Calculated properties

bilayer of GaSe-type GaInSe2 (Se-In-Ga-Se from the bottom) on GaSe-type GaInSe2 (Se-Ga-In-Se from the bottom) midway between AbbA BccB and AbbA CaaC stacking, stacking order: bottom → top, anions: uppercase by DFT-LDA (remark: not checked against measurements) → total energy minus that of the AbbA BccB stacking sequence 15.99 meV per unit cell, perpendicular distance between facing atomic planes of neighbouring layers 3.093 angstrom
a bilayer of GaSe-type Ga2SSe (S-Ga-Ga-Se from the bottom) on GaS midway between AbbA BccB and AbbA CaaC stacking, sites lettered from the bottom, anions in capitals, strained to a common lattice by DFT-LDA (remark: not checked against measurements) → total energy minus that of the AbbA BccB stacking sequence 14.58 meV per unit cell, perpendicular distance between facing atomic planes of neighbouring layers 3.135 angstrom, electrostatic potential of the top vacuum region relative to the bottom one 211.1 mV
parallel bilayer of GaSe-type AlSe midway between AbbA BccB and AbbA CaaC stacking, stacking order: bottom → top, anions: uppercase by r²SCAN+rVV10 (remark: not checked against measurements) → total energy minus that of the AbbA BccB stacking sequence 12.20 meV per unit cell, perpendicular distance between facing atomic planes of neighbouring layers 3.492 angstrom